Calculated properties

r2SCAN predicts that ScHfF7 in Cmmm has a formation energy with respect to competing phases of 35 meV atom⁻¹.
r2SCAN predicts that LiMg6Zn2ScO10 in C2/m has a formation energy with respect to competing phases of 31 meV atom⁻¹.